DFT results

PBEsol run on Ge2 Pb1 Si1 in Cm finished: E_form = 0.20 eV atom⁻¹
MACE-MPA-0+D3(BJ) (machine-learned potential) run on iridarsenite (IrAs2) in P21/c finished: E_form = -0.49 eV atom⁻¹
PBE run on Co3NiHfZrSi4 in P2 (remark: doubtful: it includes the strain energy of another functional's geometry) finished: E_form = -0.73 eV atom⁻¹
PET-MAD-S 1.6 (machine-learned potential) run on Pb1 S3 Se1 Sn3 in P4/mmm finished: E_form = -0.48 eV atom⁻¹
PBE run on Ba3 Sr1 in Fm-3m finished: E_form = 0.00 eV atom⁻¹
PBEsol run on Cl1 F1 Rb2 in Pma2 (remark: doubtful: it includes the strain energy of another functional's geometry) finished: E_form = -2.24 eV atom⁻¹
r²SCAN run on Mo1 Re1 S4 in Pmmn (remark: doubtful: it includes the strain energy of another functional's geometry) finished: E_form = -0.67 eV atom⁻¹
MACE-MPA-0+D3(BJ) (machine-learned potential) run on zircon-type YAsO4 in I41/amd finished: E_form = -2.60 eV atom⁻¹
MS2 run on Hf1 N3 Ti2 in R32 (remark: doubtful: it includes the strain energy of another functional's geometry) finished: E_form = -1.47 eV atom⁻¹
r²SCAN run on Hf2Mn in Fd-3m (remark: doubtful: it includes the strain energy of another functional's geometry) finished: E_form = 0.06 eV atom⁻¹
PBEsol run on Al4 Ni1 Zn1 in I422 finished: E_form = -0.23 eV atom⁻¹
PBEsol run on Si4 Ta1 Ti1 in P2/c finished: E_form = -0.62 eV atom⁻¹
r²SCAN run on PdBr2 in R-3m, sheet, 1 layer (remark: doubtful: it includes the strain energy of another functional's geometry) finished: E_form = -0.31 eV atom⁻¹
r2SCAN+rVV10 run on 3R-WS2 in R3m, sheet, 1 layer (remark: doubtful: it includes the strain energy of another functional's geometry) finished: E_form = -0.91 eV atom⁻¹
PBE run on Al2 As2 In3 Sb3 in Imm2 finished: E_form = -0.19 eV atom⁻¹
LDA run on Fe2 Si1 in P-3m1 (remark: doubtful: it includes the strain energy of another functional's geometry) finished: E_form = -0.47 eV atom⁻¹; vs expt.: Fe2 Si1 (phase not stated): formation enthalpy = -77.9 kJ/mol
PBEsol run on D019 MgCd3 finished: E_form = -0.08 eV atom⁻¹; vs expt.: formation enthalpy = -20.8 kJ/mol for MgCd3, or -0.0538 eV/atom (298 K)
PBEsol run on orthorhombic WP (remark: doubtful: it includes the strain energy of another functional's geometry) finished: E_form = -0.45 eV atom⁻¹
PW91 run on β-TaNO in P21/c (remark: doubtful: it includes the strain energy of another functional's geometry) finished: E_form = -1.99 eV atom⁻¹
SCAN run on rock-salt MgO finished: E_form = -3.08 eV atom⁻¹; vs expt.: formation enthalpy = -601.5 kJ/mol, or -3.117 eV/atom (periclase, 298 K, assessed for consistency with phase equilibria)
PBEsol run on Br4 Cs2 I2 Pd1 in I4/mmm finished: E_form = -1.14 eV atom⁻¹
MACE-MPA-0 (machine-learned potential) run on Sb2S3 in C2/m (remark: doubtful: it includes the strain energy of another functional's geometry) finished: E_form = -0.19 eV atom⁻¹; vs expt.: Sb2S3 (Pnma): formation enthalpy = -36 kcal/mol (298 K)
PBE+D3 run on Se1 Te5 in P2 finished: E_form = 0.00 eV atom⁻¹
PET-OMAD-S (machine-learned potential) run on Nb2AsP in Imm2 finished: E_form = -0.92 eV atom⁻¹